Computed values

Calculations on Ta2In (I4/mmm) with PBEsol+SOC yield a density of states within about 0.2 eV of the Fermi level of 0.762 states/eV per atom and a mean Fermi velocity of 3.594 10⁵ m/s.
Experimentally, unstrained SrO (Fm-3m) has an electron mass of 0.77 m_e (polaron, Hall mobility). With HSE06, we obtain for rock-salt SrO (Fm-3m) (+3% biaxial strain in the (110) plane, other dimensions held) an electron effective mass of 0.52 m_e.
Calculations on FeSn2 (#70) with r2SCAN yield a formation energy of 0.15 eV/atom.
Calculations on Co3Rh (#187) with LDA yield a magnetic moment of 1.31 μB/atom.